DFT results

At the r2SCAN0 level, Cu2ZnIn2SeS4 in Cm shows a calculated energy gap of 1.75 eV.
At the r2SCAN+D3(BJ) level, ZrCl in P-3m1 shows a calculated energy gap of 0.00 eV.
At the BLYP level, the (001) surface plane of LaRh4Sn6 in I-42m (film thickness 4.8 Å) shows a calculated energy gap of 0.00 eV.
According to HSE06, the (110) surface plane of Zr2Ta2Rh in I4/mmm (film thickness 9.4 Å) has a calculated energy gap of 0.00 eV.
According to HSE06+D3(BJ), V2Se in P4/nmm has a calculated energy gap of 0.00 eV.
According to HSE06, the (010) surface plane of BaPtNiAl5 in Imm2 (film thickness 14.4 Å) has a calculated energy gap of 0.00 eV.
According to BEEF-vdW, the (001) surface of TaMoB in Cmcm (4.7 Å film) has a calculated energy gap of 0.00 eV.
At the HSE06 level, Li2HfZr3N6 in Cm shows a calculated energy gap of 2.79 eV.
According to HSE12, the (110) surface of Hf2FeCu in P4/mmm (4.4 Å film) has a calculated energy gap of 0.00 eV.
According to rVV10, a sheet of InRhF6 in C2/m (2 layers) has a calculated energy gap of 1.44 eV.
At the HSE06 level, the (101) surface of K3OBr in P4/mbm (10.6 Å film) shows a calculated energy gap of 1.46 eV.
At the r²SCAN level, Ba4N2BrI in C2/m shows a calculated energy gap of 1.32 eV.
According to GAM, the (110) surface plane of VSnO4 in I4_1md (film thickness 6.9 Å) has a calculated energy gap of 0.00 eV.
According to PBEsol, the (010) surface plane of Cd2HgTe3 in Imm2 (film thickness 6.9 Å) has a calculated energy gap of 1.17 eV.
According to PBEsol, the (110) surface of ZrTi3Nb3 in P21/m (7.7 Å film) has a calculated energy gap of 0.00 eV.
According to HSE06, the (10-10) surface plane of Zn2Al7 in P-31m (film thickness 16.9 Å) has a calculated energy gap of 0.00 eV.
According to HSE06, the (001) surface plane of AlNbO4 (aluminum niobate) in P2/c (film thickness 4.9 Å) has a calculated energy gap of 4.18 eV.
At the MVS level, the (11-20) surface plane of Mg4PtSi2 in R-3m (film thickness 4.4 Å) shows a calculated energy gap of 0.00 eV.
At the rev-vdW-DF2 level, the (110) surface of Ti3InAl2 in P4/mmm (8.1 Å film) shows a calculated energy gap of 0.00 eV.
At the HSEsol level, W2Co2Cu3Ni in Fmmm (remark: doubtful: it relaxed to a cell whose proportions differ from the given one's by over 8%) shows a calculated energy gap of 0.00 eV.
According to HSE06, the (10-10) surface plane of BaGdO3 in R-3c (film thickness 7.1 Å) has a calculated energy gap of 1.53 eV.
According to PBEsol+D3(BJ), the (001) surface plane of Ba2PbF6 in Immm (film thickness 6.4 Å) has a calculated energy gap of 4.62 eV.
At the HSEsol level, the (100) surface plane of Cs2CuAuCl2Br4 in I4/mmm (film thickness 7.5 Å) shows a calculated energy gap of 1.95 eV.
At the HSE06 level, the (11-20) surface of eta-Ti3N2 in R-3m (4.5 Å film) shows a calculated energy gap of 0.00 eV.
According to HSE06, Ga5PAs2Sb2 in I-4m2 has a calculated energy gap of 0.80 eV.
At the HSE06 level, the (010) surface plane of YAlN2 in Pna2_1 (film thickness 10.5 Å) shows a calculated energy gap of 3.01 eV.
At the HSE06 level, Fe2Rh3Cu in P-3m1 shows a calculated energy gap of 0.00 eV.
According to TM, the (001) surface of TiPt in Pnma (5.4 Å film) has a calculated energy gap of 0.00 eV.
Experiment gives CuInS2 (I-42d) a band gap of 1.5 eV (tetragonal, direct). At the PBE0-1/3 level, chalcopyrite CuInS2 in I-42d shows a calculated energy gap of 2.70 eV.
According to HSE06, the (110) surface of ScHfIrCu in F-43m (4.5 Å film) has a calculated energy gap of 0.00 eV.
At the HSE06 level, a (0001) film of Li2NiO2 (about 10 Å thick, with Cu for the outermost Li) (remark: doubtful) shows a calculated energy gap of 0.85 eV.
According to LDA, the (10-10) surface plane of Mg3RhPt2 in P-3m1 (film thickness 11.4 Å) has a calculated energy gap of 0.00 eV.